| crystal | theory | remark | net magnetization [μB/atom] |
|---|---|---|---|
| PuBr3-type NdBr3 | r2SCAN+rVV10 | 4f moments left out | 0.0 |